Computed values

When an O atom (bonded to H and C, and to Co of the surface) of intact adsorbed EtOH on pristine Co(0001) (surface coverage 1.19 nm⁻²) is calculated with RPBE ΔSCF on r2SCAN+rVV10 geometries, the O 1s core-electron binding energy (CEBE) from EF on a scale anchored to one measured line is 533.08 eV. We ran RPBE ΔSCF on r2SCAN+rVV10 geometries on an O atom (bonded to C and Bi; one of 3 alike) of gaseous tris(tert-butoxo)bismuth (Bi(OtBu)3) (molecule in isolation) (remark: its lab check passed, but lacked some of these elements) and found that its O 1s BE (vs. E_vac, one-point calibration to experiment) is 535.85 eV and its O 1s CLS relative to O coordinated to 2 H in an isolated H2O molecule is -4.05 eV. We ran r2SCAN ΔSCF on r2SCAN+rVV10 geometries on a surface O atom (bonded to Si, and to Hf of the adsorbate; 0.3 Å below the adsorbate-free surface's top heavy atom) beside the adsorbed product of the step O-H* + HfCl4 → O-HfCl3* + HCl on alpha-quartz SiO2(0001) bearing 9.7 geminal silanol groups per square nanometer (surface coverage 0.70 nm⁻²) (remark: its lab check passed, but had no case like this; the product may have lower forms) and found that its O 1s XPS peak position on a binding-energy scale zeroed at the adsorbate-free surface's vacuum level and calibrated with one measured line is 537.20 eV, its O 1s BE shift from the substrate signal is -0.80 eV, its initial-state O 1s chemical shift referenced to the substrate signal is -0.25 eV and its final-state component of the O 1s CLS (referenced to the substrate line) is -0.55 eV. We ran PBEsol ΔSCF on r2SCAN+rVV10 geometries on a surface O atom (bonded to 2 Al, and to B of the adsorbate; 0.1 Å above the adsorbate-free surface's top heavy atom; one of 2 alike) beside the adsorbed product of the step O-H* + O-BCl2* → (O)2BCl* + HCl (earlier: BCl3 binds at O-H and loses Cl as HCl) on hydroxylated α-Al2O3(0001), with 15.3 bridging OH per nm² (coverage 0.73 per nm²) (remark: its lab check passed, but had no case like this; the product may have lower forms) and found that its O 1s XPS peak position on a binding-energy scale zeroed at the adsorbate-free surface's vacuum level and calibrated with one measured line is 535.54 eV and its O 1s BE shift from the substrate signal is 1.20 eV. We ran PBEsol ΔSCF on r2SCAN+rVV10 geometries on an O atom (bonded to C; O-C 1.15 Å; one of 2 alike) of intact adsorbed Co(CO)3(NO) on bare Si(100), with buckled dimers (p(2×2)) (coverage 0.85 per nm²) (remark: its lab check passed, but had no case like this; less sure, as electrons probably drifted into a level that the hole pulls down) and found that its O 1s XPS peak position on a binding-energy scale zeroed at the adsorbate-free surface's vacuum level and calibrated with one measured line is 537.78 eV. We ran HSE06 ΔSCF on r2SCAN+rVV10 geometries on a surface O atom (bonded to 2 Hf, and to Si of the adsorbate; level with the adsorbate-free surface's top heavy atom) beside the adsorbed product of the step SiMe3Cl → SiMe3* + Cl* on clean m-HfO2(-111) (surface coverage 0.76 nm⁻²) (remark: its lab check passed, but had no case like this; the product may have lower forms) and found that its O 1s XPS peak position on a binding-energy scale zeroed at the adsorbate-free surface's vacuum level and calibrated with one measured line is 536.04 eV and its O 1s BE shift from the substrate signal is 0.56 eV. When an O atom (in C3H5O; bonded to C, and to Si of the surface) of reacted EtCOOH (split into C3H5O (on Co and Si) and OH (on Si)) on clean CoSi2(111) with the surface stacking sequence Si/Co/Si (surface coverage 0.91 nm⁻²) is calculated with RPBE ΔSCF on r2SCAN+rVV10 geometries (remark: its lab check passed, but had no case like this; other products may be lower), the O 1s core-electron binding energy (CEBE) from EF on a scale anchored to one measured line is 531.68 eV. We ran r2SCAN ΔSCF on r2SCAN+rVV10 geometries on an O atom (bonded to C and Si; one of 4 alike) of gaseous tetraethoxysilane (Si(OEt)4) (isolated molecule) and found that its O 1s BE (vs. E_vac, one-point calibration to experiment) is 537.56 eV, its O 1s CLS relative to O coordinated to 2 H in an isolated H2O molecule is -2.34 eV, its initial-state contribution to the O 1s core-level shift relative to O bonded to 2 H in gas-phase H2O is -0.45 eV and its final-state relaxation contribution to the O 1s chemical shift from oxygen bonded to 2 hydrogen atoms in the free H2O molecule is -1.89 eV. When a surface O atom (bonded to Zr, and to Zr of the adsorbate; accepting an H bond from O; 0.4 Å above the adsorbate-free surface's top heavy atom) beside the adsorbed product of the step O-Zr(NEtMe)3* + H2O → O-Zr(NEtMe)2(OH)* + HNEtMe (earlier: Zr(NEtMe)4 binds at O-H and loses NEtMe as HNEtMe) on OH-terminated m-ZrO2(-111) (4.5 bridging OH nm⁻²) (surface coverage 0.75 nm⁻²) is calculated with PBEsol ΔSCF on r2SCAN+rVV10 geometries (remark: its lab check passed, but had no case like this; the product may have lower forms), the O 1s XPS peak position on a binding-energy scale zeroed at the adsorbate-free surface's vacuum level and calibrated with one measured line is 534.63 eV and the O 1s BE shift from the substrate signal is -0.20 eV. We ran r2SCAN ΔSCF on an O atom (bonded to 3 Al at 1.76 to 1.92 Å; 4.1 Å into the amorphous Al2O3 from the electrode's outer plane) in a stack of amorphous Al2O3 layer between (001)-oriented TiN electrodes (remark: atoms' shifts narrowly missed their lab check; one small model of the interface; the stack has a lower, rebuilt form; the oxide's binding energies are probably too high) and found that its BE(O 1s) from the Fermi level after calibration against a single measured line is 532.27 eV. We ran PBEsol ΔSCF on r2SCAN+rVV10 geometries on a surface O atom (bonded to Ga, and to Ti of the adsorbate; 0.5 Å below the adsorbate-free surface's top heavy atom) beside the adsorbed product of the step O-H* + TiCl4 → O-TiCl3* + HCl on a-InGaZnO4 (6.9 OH/nm²) (surface coverage 0.86 nm⁻²) (remark: its lab check passed, but had no case like this; one small patch, and a learned potential made the glass; the surface is metastable, as it has a lower form; the product may have lower forms) and found that its O 1s XPS peak position on a binding-energy scale zeroed at the adsorbate-free surface's vacuum level and calibrated with one measured line is 535.85 eV and its O 1s BE shift from the substrate signal is 1.20 eV. We ran r2SCAN ΔSCF on r2SCAN+rVV10 geometries on a surface O atom (bonded to 3 Mo, and to Ta of the adsorbate; 0.4 Å above the adsorbate-free surface's top heavy atom; one of 2 alike) beside reacted Ta(NMe2)5 (split into C8H24N4Ta (on Mo and O) and C2H6N (on Mo)) on Mo(110)-(2×1) with 0.5 ML of O in threefold hollow sites (surface coverage 0.89 nm⁻²) (remark: its lab check passed, but had no case like this; other products may be lower) and found that its O 1s core-electron binding energy (CEBE) from EF on a scale anchored to one measured line is 530.69 eV. When the mean line of the regular O atoms inside the amorphous HfO2 in a stack of amorphous HfO2/amorphous SiO2 heterostructure is calculated with PBEsol ΔSCF on HSE06 geometries (remark: one small model of the interface), the XPS binding energy of O 1s from the valence-band edge of amorphous HfO2, with single-line calibration to experiment is 528.68 eV. When an O atom (bonded to 1 Al at 1.89 Å, 1 W at 2.01 Å and 1 Hf at 2.09 Å; bonded to the added Al; 2.0 Å into the monoclinic HfO2(010) from the electrode's outer plane) at Al on Hf's site (3.0 Å into the monoclinic HfO2(010) from the electrode's outer plane) in a stack of monoclinic HfO2(010) between W(110) electrodes with 5.6 more O per nm² is calculated with PBEsol ΔSCF on r2SCAN geometries (remark: atoms' shifts narrowly missed their lab check; one small model of the interface; the oxide's binding energies are probably too high), the BE(O 1s) from the Fermi level after calibration against a single measured line is 530.32 eV. We ran r2SCAN ΔSCF on r2SCAN+rVV10 geometries on a surface O atom (bonded to 3 Zn; 1.8 Å below the surface's top heavy atom; one of 4 alike) of fluorinated wurtzite ZnO(10-10), with 11.9 F per nm² (remark: its lab check passed, but had no case like this; the surface is metastable, as it has a lower form) and found that its O 1s BE (vs. E_vac, one-point calibration to experiment) is 536.53 eV, its O 1s BE shift from the substrate signal is -0.64 eV, its initial-state O 1s chemical shift referenced to the substrate signal is -0.98 eV and its final-state component of the O 1s CLS (referenced to the substrate line) is 0.34 eV. We ran r2SCAN ΔSCF on r2SCAN+rVV10 geometries on a surface O atom (bonded to Ti, and to Ti of the adsorbate; level with the adsorbate-free surface's top heavy atom) beside the adsorbed product of the step O-Ti(NMe2)3* + H2O → O-Ti(NMe2)2(OH)* + HNMe2 (earlier: Ti(NMe2)4 binds at O-H and loses NMe2 as HNMe2) on hydroxylated anatase TiO2(001), with 4.7 terminal OH per nm² (coverage 0.78 per nm²) (remark: its lab check passed, but had no case like this; the real surface's full reconstruction is left out; the product may have lower forms) and found that its O 1s XPS peak position on a binding-energy scale zeroed at the adsorbate-free surface's vacuum level and calibrated with one measured line is 535.31 eV, its O 1s BE shift from the substrate signal is -0.34 eV, its initial-state O 1s chemical shift referenced to the substrate signal is -0.59 eV and its final-state component of the O 1s CLS (referenced to the substrate line) is 0.25 eV.